Calculated properties

* H-terminated GaP(001)-(2×2) apart from the reaction site, reaction CH3* → CH3(g) (desorption of a radical) at a surface P atom, one H on each dimer, a neighbouring P bears H, 1.18 nm² cell: r2SCAN+rVV10 (remark: not checked against measurements) reaction energy for desorption 3.11 eV